First-principles data

crystal & symmetry & system & theory & result & experiment \\
\hline
Na$_2$O$_3$Pt & C2/m, monoclinic & - & MACE-MPA-0 (machine-learned potential) & bulk modulus 87 GPa & - \\
NiAs-type BeTe & P6$_3$/mmc, hexagonal & pressure: 10 GPa & LDA & calculated band gap 0.00 eV & BeTe (zinc blende, F-43m) at ambient pressure: band gap 2.8 eV (300 K, indirect, optical reflection) \\
AlAsHRb & P6$_3$mc, hexagonal & - & PBEsol & elastic constant C33 50.96 GPa; elastic constant C44 22.46 GPa; Poisson's ratio (Hill average) 0.234; longitudinal speed of sound in a polycrystal 4.424 km/s; transverse speed of sound in a polycrystal 2.606 km/s; elastic Debye temperature 302.8 K & - \\
F$_6$SiSr & R-3, rhombohedral & - & r2SCAN & volume 13.7 Å³/atom & - \\
B5N4P & Imm2 & - & PET-MAD-S 1.6 (machine-learned potential) & energy of formation -0.83 eV/atom & - \\
CaHgGe & P63mc & - & PET-MAD-S 1.6 (machine-learned potential) & energy of formation -0.52 eV/atom & - \\
Ru$_3$Si$_2$Zn & P4/mmm, tetragonal & - & PET-OMat-S (machine-learned potential) & elastic constant C44 80.48 GPa; Poisson's ratio (Hill average) 0.306; longitudinal speed of sound in a polycrystal 6.101 km/s; transverse speed of sound in a polycrystal 3.227 km/s; elastic Debye temperature 456.3 K & - \\
As$_2$CuIrLa$_2$O$_2$ & P-4m2, tetragonal & (001) plane strained biaxially by -4.5% & PBEsol & volume 17.2 Å³/atom & - \\